First-principles data

With WC, we obtain for a (010)-oriented surface of Co5NiGa6 (space group Cmmm) (t_film = 12.0 Å) a net magnetic moment μ of 0.00 μ_B/atom.

With HSE06, we obtain for a (001)-oriented surface of CrB-type manganese monoboride (t_film = 17.6 Å) a net magnetic moment μ of 1.35 μ_B/atom.

With AM05, we obtain for VAu5 (space group P2/m) a net magnetic moment μ of 0.47 μ_B/atom.

With HSE06, we obtain for a (100)-oriented surface of LaCoSb2 (space group P4/nmm) (t_film = 8.7 Å) a net magnetic moment μ of 0.44 μ_B/atom.

With r2SCAN, we obtain for a (100)-oriented surface of VCo3Ni4 (space group I4/mmm) (t_film = 3.4 Å) (remark: doubtful) a net magnetic moment μ of 0.77 μ_B/atom.

With PBEsol, we obtain for the (10-11) surface of Fe3SnGe (space group R-3m) (12.7 Å film) a net magnetic moment μ of 1.09 μ_B/atom.

With r2SCAN, we obtain for the (110) surface of Mn2Fe3Pt2Ni3 (space group P4mm) (3.7 Å film) (remark: not the ground state) a net magnetic moment μ of 2.13 μ_B/atom.

With PBEsol, we obtain for HfTi3Mn3Ir (space group Pmmm) a net magnetic moment μ of 0.12 μ_B/atom.

Calculations on Rh2Co5RuNi4 (space group Cm) with PBEsol (remark: doubtful: it relaxed to a cell whose proportions differ from the given one's by over 8%) yield a net magnetic moment μ of 1.03 μ_B/atom.

Calculations on a (001)-oriented surface of Mg4VO5 (space group I4/m) (t_film = 8.5 Å) with PBEsol (remark: not the ground state) yield a net magnetic moment μ of 0.29 μ_B/atom.

With r2SCAN, we obtain for a (11-20)-oriented surface of ilmenite nickel titanium trioxide (t_film = 5.0 Å) (remark: not the ground state) a net magnetic moment μ of 0.40 μ_B/atom.

With PBEsol, we obtain for a (010)-oriented surface of MnRh3Pt (space group P2_1/m) (t_film = 3.8 Å) (remark: not the ground state) a net magnetic moment μ of 0.66 μ_B/atom.

Calculations on Co3Si2Ge (space group P-3m1) with WC yield a net magnetic moment μ of 0.27 μ_B/atom.

Calculations on the (010) surface of MnPt5Ni6 (space group Cmmm) (16.8 Å film) with PBEsol yield a net magnetic moment μ of 0.68 μ_B/atom.

Calculations on VFe2Sn2Pb (space group Cmmm) with GAM yield a net magnetic moment μ of 0.97 μ_B/atom.

Calculations on a (100)-oriented surface of Sr2CoTcO6 (space group I4/m) (t_film = 5.5 Å) with PBEsol (remark: not the ground state) yield a net magnetic moment μ of 0.20 μ_B/atom.

Calculations on a (001)-oriented surface of CoCrP2 (space group P2_1/m) (t_film = 5.8 Å) with N12 yield a net magnetic moment μ of 0.31 μ_B/atom.

Calculations on La7NdRh2Ag6 (space group Fmm2) with PBEsol yield a net magnetic moment μ of 0.23 μ_B/atom.

With r2SCAN+rVV10, we obtain for CoPt4Ni4 (space group I4/mmm) a net magnetic moment μ of 0.76 μ_B/atom.

With PBEsol, we obtain for a (010)-oriented surface of Cr2Ag2SbS6 (space group C2/m) (t_film = 16.1 Å) a net magnetic moment μ of 0.45 μ_B/atom.

Calculations on VCo4Ni (space group C2/m) with r2SCAN (remark: doubtful) yield a net magnetic moment μ of 0.91 μ_B/atom.

Calculations on a (100)-oriented surface of Co2Pt (space group C2/m) (t_film = 15.4 Å) with HSEsol yield a net magnetic moment μ of 1.55 μ_B/atom.

Calculations on Cr2Co2Ni3Pt (space group Fmmm) with PBEsol (remark: doubtful) yield a net magnetic moment μ of 0.28 μ_B/atom.

Calculations on SrNi2ZnF8 (space group Cmmm) with HSEsol yield a net magnetic moment μ of 0.33 μ_B/atom.

With PBEsol, we obtain for the (11-20) surface of Li2UN2 (space group P-3m1) (6.9 Å film) a net magnetic moment μ of 0.40 μ_B/atom.

With HSE06, we obtain for the (010) surface of CrCoP (space group Pnma) (3.5 Å film) a net magnetic moment μ of 1.67 μ_B/atom.

With WC, we obtain for Sc3CoIn2 (space group P4/mmm) (remark: doubtful: a missing or small moment may come from starting with too little spin, or none) a net magnetic moment μ of 0.09 μ_B/atom.

With HISS, we obtain for a (10-10)-oriented surface of MnPdS2 (space group R-3m) (t_film = 5.4 Å) a net magnetic moment μ of 0.78 μ_B/atom.

With LDA, we obtain for a (010)-oriented surface of Fe2Zr3Si4 (space group C2/m) (t_film = 7.8 Å) a net magnetic moment μ of 0.27 μ_B/atom.

With PBEsol+SOC, we obtain for FePt2Ga (space group I4/mmm) a net magnetic moment μ of 0.82 μ_B/atom.

Calculations on Fe8Pt (space group I4/mmm) with PBEsol yield a net magnetic moment μ of 2.22 μ_B/atom.

Calculations on a (110)-oriented surface of Hf3ZrFe4 (space group P4/mmm) (t_film = 8.8 Å) with PBEsol yield a net magnetic moment μ of 0.24 μ_B/atom.